Calculated properties

PET-MAD-S 1.6 (machine-learned potential) predicts that trigonal In$_{3}$PSb$_{2}$ (P$\bar{3}$m1, #164) has a lowest optical-branch frequency at the BZ center (negative for an imaginary mode) of 53.54 cm⁻¹. PET-OMat-S (machine-learned potential) gives monoclinic Ti$_{3}$Nb$_{2}$C$_{4}$ (C2/m, #12) a lowest optical-branch frequency at the BZ center (negative for an imaginary mode) of 167.1 cm⁻¹. rVV10 predicts that PtPdTe3Se (P3m1) has a lowest optical-branch frequency at the BZ center (negative for an imaginary mode) of 35.83 cm⁻¹. DFT (PBEsol) gives rhombohedral ordered CdS$_{0.6}$Te$_{0.4}$ (R3m, #160) a lowest optical-branch frequency at the BZ center (negative for an imaginary mode) of 21.45 cm⁻¹. MACE-MPA-0 (machine-learned potential) gives trigonal MgLaPt$_{2}$Al$_{2}$ (P$\bar{3}$m1, #164) a lowest optical-branch frequency at the BZ center (negative for an imaginary mode) of 58.80 cm⁻¹. PET-OMat-S (machine-learned potential) gives CaY2Au3 (P4/mmm) a lowest optical-branch frequency at the BZ center (negative for an imaginary mode) of 39.12 cm⁻¹. EAM (force field) gives WPd4Au (Pmmm) a lowest optical-branch frequency at the BZ center (negative for an imaginary mode) of 26.16 cm⁻¹. PET-OMat-S (machine-learned potential) gives Au9Sn (C2/m) a lowest optical-branch frequency at the BZ center (negative for an imaginary mode) of 27.33 cm⁻¹.